Computed values

Compound; Symmetry; Case; Theory; Remark; Result
Ti2Si3; Fmmm; Zr substituting for Ti (11-fold site), 1 in 12; r2SCAN; -; electronic density of states near the Fermi level (within about 0.4 eV) 0.320 states/eV per atom
orthorhombic WPt5; Cmmm, orthorhombic; -; r2SCAN-L; -; electronic density of states near the Fermi level (within about 0.2 eV) 0.903 states/eV per atom
(100) tetragonal BaMg2Si2 surface; I4/mmm, tetragonal; 13.8 Å film; vdW-DF-cx; -; workfunction 2.59 eV
rhombohedral Sr3Pd7In2; R-3m, rhombohedral; -; r2SCAN; -; electronic density of states near the Fermi level (within about 0.4 eV) 0.412 states/eV per atom
CsRb3Na2As2; P3m1; -; r2SCAN+D3(BJ); doubtful: it includes the strain energy of another functional's geometry; ΔH_f -0.48 eV atom⁻¹
Mn3Ga2Al2; C2/m; -; SevenNet-l3i5 (machine-learned potential); -; ΔH_f -0.20 eV atom⁻¹
Ca2MnTaO6; P21/m; -; LDA; doubtful: it includes the strain energy of another functional's geometry; ΔH_f -3.23 eV atom⁻¹
Sn2Ge3Si7; Pm; Ga substituting for Ge (site 2 of 3), 1 in 6; rSCAN; doubtful: it includes the strain energy of another functional's geometry; ΔE_sub 0.17 eV
Ni2AuCu8; -; (001) surface slab, about 11 Å thick (on the ordered crystal's own axes), with Ag for the outermost Cu; PBEsol; -; workfunction 4.37 eV
CoCuIn2; P6/mmm; Al substituting for In (next to 3 Co, 3 Cu and 3 In), 1 in 18; r2SCAN; -; "lattice parameter a 5.237 Å; c-axis lattice parameter 8.967 Å; average nearest-neighbor distance at the 9-coordinate dopant site 2.743 Å; relative change in volume per atom -1.103 %"
cubic Pd2AgTe4; Fd-3m, cubic; Bi substituting for Ag, 1 in 8; HSE06; -; electronic density of states near the Fermi level (within about 0.4 eV) 0.449 states/eV per atom
tetragonal Ag12InSn3; P4/mmm, tetragonal; neutral Sn vacancy (site 1 of 2), 32-atom cell, from the pure elements; AM05; doubtful: it includes the strain energy of another functional's geometry; ΔE_f 1.16 eV
(100) orthorhombic Ag2TeS surface; Cmc21, orthorhombic; 6.7 Å film; r2SCAN; -; E_surf 0.20 J/m²
Mg2CdZn3S6; Cm; Cl substituting for S (next to 2 Cd and 2 Zn), 1 in 12; vdW-DF3-opt2; -; ΔE_sub 1.26 eV
trigonal Ti2TaB6; P-31m, trigonal; -; HSE06; -; electronic density of states near the Fermi level (within about 0.4 eV) 0.187 states/eV per atom
(110) tetragonal LaYAuZn surface; P4mm, tetragonal; 5.1 Å film; r2SCAN; doubtful; electronic density of states near the Fermi level (within about 0.2 eV) 1.014 states/eV per atom
RbBaBr3; Pmmn; (100) surface, 9.8 Å film; HSE06; -; "mean nearest-neighbour distance 3.189 Å; slab thickness between the outermost nuclei 8.939 Å; smallest interatomic separation 3.119 Å"
cubic Nb3Rh; Pm-3n, cubic; Zr substituting for Nb, 1 in 24; r2SCAN+SOC; doubtful: it includes the strain energy of another functional's geometry; ΔE_sub -0.03 eV
CaIrSn; P31m; -; r2SCAN; -; "lattice parameter a 7.203 Å; c-axis lattice parameter 4.284 Å"
(100) orthorhombic BeCd4Te5 surface; Imm2, orthorhombic; 4.4 Å film; r2SCAN; -; E_surf 0.22 J/m²
RaAg2SnS4; I222; -; SCAN+rVV10; -; harmonic mean of the directional hole effective masses 0.505 m_0
hexagonal YSi2; P6/mmm, hexagonal; -; HISS; -; electronic density of states near the Fermi level (within about 0.4 eV) 0.452 states/eV per atom
VPd6Cu5; Cmmm; -; PET-OMat-S (machine-learned potential); -; V/N 13.7 A^3/atom
cubic MgCo; Fd-3m, cubic; neutral Mg vacancy, 24-atom cell, Co-rich; r2SCAN; doubtful: the cells may differ in a second way, such as a distortion that only some of them made, so their differences needn't come from the stated change; ΔE_f 1.52 eV
Hf2ZrC2N; P3m1; -; LDA; doubtful: it includes the strain energy of another functional's geometry; ΔH_f -1.54 eV atom⁻¹
Bi2S2Se; -; neutral Bi-on-S antisite in a sheet, 35-atom cell; r2SCAN; doubtful; workfunction 6.18 eV
(110) cubic PdCuAl2 surface; Fm-3m, cubic; 10.6 Å film; r2SCAN+SOC; doubtful: it includes the strain energy of another functional's geometry; E_surf 1.24 J/m²
monoclinic Ag4Hg2Sn2SeS3Te4; Cm, monoclinic; -; PBEsol; -; V/N 28.6 A^3/atom
trigonal LaRh2P2; P3221, trigonal; neutral H interstitial, 30-atom cell; PBEsol; -; electronic density of states near the Fermi level (within about 0.4 eV) 0.513 states/eV per atom
Zr3AlC2 MAX phase; -; Au substituting for Zr (6-fold site), 1 in 24; PET-OMAD-S (machine-learned potential); -; ΔE_sub 6.14 eV
Ag2HgI4; I-42m; (101) surface, 11.3 Å film; HSE12s; doubtful: it includes the strain energy of another functional's geometry; E_surf 0.07 J/m²
tetragonal Ca2Mg3La; P4/mmm, tetragonal; -; HSE06; doubtful: it includes the strain energy of another functional's geometry; ΔH_f -0.10 eV atom⁻¹